Simulation summary

crystal	symmetry	method	result	lab value
AgMgF6	P-31c	r2SCAN shifted to the HSE06 gap	refractive index in the long-wavelength limit 1.96; high-frequency dielectric constant 3.84; n at 589 nm 2.24; zero-frequency electronic birefringence Δn(0) 0.068; optical anisotropy Δn (589 nm) 0.234; E_onset (direct absorption, α = 1/μm) 2.14 eV	-
SnO2	No. 62	r2SCAN shifted to the HSE06 gap	refractive index in the long-wavelength limit 1.87; high-frequency dielectric constant 3.50; n at 589 nm 1.91; zero-frequency electronic birefringence Δn(0) 0.083; optical anisotropy Δn (589 nm) 0.079; νd 31	SnO2 (cassiterite (rutile), P42/mnm): size of the birefringence = 0.097 (at 589 nm); SnO2 (rutile, P42/mnm): refractive index = 2 (approximate), electronic permittivity = 3.9
BiGaAl2Se6	No. 15	r2SCAN shifted to the HSE06 gap+SOC	refractive index in the long-wavelength limit 2.66; high-frequency dielectric constant 7.09; n at 589 nm 3.23; zero-frequency electronic birefringence Δn(0) 0.212; optical anisotropy Δn (589 nm) 0.752; E_onset (direct absorption, α = 1/μm) 1.98 eV	-
C4H16N10O6S	No. 2	r2SCAN+rVV10 shifted to the HSE06 gap	refractive index in the long-wavelength limit 1.63; high-frequency dielectric constant 2.67; n at 589 nm 1.65; zero-frequency electronic birefringence Δn(0) 0.229; optical anisotropy Δn (589 nm) 0.246; νd 44	-
CsPb3Cl7	No. 12	r2SCAN+rVV10 shifted to the HSE06 gap	refractive index in the long-wavelength limit 2.04; high-frequency dielectric constant 4.14; n at 589 nm 2.11; zero-frequency electronic birefringence Δn(0) 0.075; optical anisotropy Δn (589 nm) 0.094; νd 20	-
Mg3MnO4	I4/mmm	r2SCAN+U shifted to the HSE06 gap	refractive index in the long-wavelength limit 1.80; high-frequency dielectric constant 3.25; n at 589 nm 1.83; zero-frequency electronic birefringence Δn(0) 0.024; optical anisotropy Δn (589 nm) 0.027; νd 45	-
FeZr6Cl14	No. 64	r2SCAN+rVV10 shifted to the HSE06 gap	refractive index in the long-wavelength limit 2.27; high-frequency dielectric constant 5.18; n at 589 nm 2.56; zero-frequency electronic birefringence Δn(0) 0.027; optical anisotropy Δn (589 nm) 0.062; E_onset (direct absorption, α = 1/μm) 2.35 eV	-
E-type Ho2Si2O7	No. 62	r2SCAN shifted to the HSE06 gap	refractive index in the long-wavelength limit 1.73; high-frequency dielectric constant 2.99; n at 589 nm 1.74; zero-frequency electronic birefringence Δn(0) 0.011; optical anisotropy Δn (589 nm) 0.012; νd 67	-